Compound & Symmetry & Functional & Calculated E_gap [eV] \\
\hline
tetragonal ZrSc2Cd & P4/mmm, #123 & PBEsol & 0.00 \\